{"compound": "(001) rock-salt titanium nitride surface", "system": "10.6 Å thick film", "method": "PET-OMAD-S (machine-learned potential)", "surface energy [J/m²]": 1.38}
{"compound": "(001) Co2GeSi surface", "space_group": "#4", "system": "13.7 Å thick film", "method": "r2SCAN", "remark": "doubtful: it includes the strain energy of another functional's geometry", "surface energy [J/m²]": 2.03}
{"compound": "(100) CdHgZnTe3 surface", "space_group": "#44", "system": "4.5 Å thick film", "method": "r2SCAN", "surface energy [J/m²]": 0.20}
{"compound": "(0001) Rh3Si2 surface", "space_group": "#164", "system": "15.1 Å thick film", "method": "PET-OMat-S (machine-learned potential)", "surface energy [J/m²]": 1.66}
{"compound": "ZrS2", "space_group": "Pca21", "system": "(100) surface, 9.6 Å film", "method": "optB88-vdW", "remark": "doubtful: it includes the strain energy of another functional's geometry", "surface energy [J/m²]": 1.17}
{"compound": "(001) CrB-type calcium monosilicide surface", "system": "7.7 Å thick film", "method": "PBEsol", "surface energy [J/m²]": 0.93}
{"compound": "La3Sn", "space_group": "Pm-3m", "system": "(111) surface, 8.7 Å film", "method": "LDA (VWN)", "remark": "doubtful: it includes the strain energy of another functional's geometry", "surface energy [J/m²]": 0.95}
{"compound": "(100) LaPd2Sb2 surface", "space_group": "#129", "system": "7.0 Å thick film", "method": "AM05", "remark": "doubtful: it includes the strain energy of another functional's geometry", "surface energy [J/m²]": 0.95}
{"compound": "(11-20) BaSrO2 surface", "space_group": "#166", "system": "9.6 Å thick film", "method": "r2SCAN", "surface energy [J/m²]": 1.08}
{"compound": "(11-20) RhCo surface", "space_group": "#187", "system": "5.2 Å thick film", "method": "PBE", "remark": "doubtful: it includes the strain energy of another functional's geometry", "surface energy [J/m²]": 2.57}
{"compound": "gamma-MoC", "space_group": "P-6m2", "system": "(11-20) surface, 7.3 Å film", "method": "PET-MAD-S 1.6 (machine-learned potential)", "surface energy [J/m²]": 3.50}
{"compound": "CuBi", "space_group": "P63/mmc", "system": "(10-10) surface, 7.5 Å film", "method": "PBEsol", "surface energy [J/m²]": 0.54}